Formula  Symmetry  System  Theory  Result
MgCd5S3Te3  Cm, #8  -  TPSSh  calculated minimum direct band gap 1.478 eV
SnZrSSe3  -  ultrathin sheet, +2% in-plane uniaxial strain perpendicular to the shortest lattice vector  LDA  energy relative to the unstrained structure 2.504 meV/atom; in-plane uniaxial stress (+ tensile, − compressive) 1.029 N/m